ZnP2 [I4122] by PBEsol -> a-axis lattice constant 7.217 angstrom, unit cell dimension c 4.151 angstrom, ρ 3.912 g/cm3, avg. NN distance r_NN 2.274 angstrom, mean bond length at the Zn site for 4-fold coordination 2.422 angstrom [experiment: ZnP2 (phase not stated): density = 3.51 g/cm³]
ordered Cr2Ga0.5Al0.5C [P-6m2] by PBEsol -> a-axis lattice constant 2.821 angstrom, unit cell dimension c 12.49 angstrom
Ni2Ge [P63/mmc] by PBEsol -> a-axis lattice constant 3.971 angstrom, unit cell dimension c 5.012 angstrom, ρ 9.220 g/cm3, avg. NN distance r_NN 2.364 angstrom, shortest nearest-neighbor distance 2.293 angstrom [experiment: a = 3.934, c = 5.056 Å (B8_1)]
ordered In0.5Ga0.25Al0.25Sb [Cm] by PBEsol -> a-axis lattice constant 14.85 angstrom, lattice parameter b 4.473 angstrom, unit cell dimension c 7.732 angstrom, ρ 5.343 g/cm3, avg. NN distance r_NN 2.694 angstrom, β (conventional cell) 100.1 degrees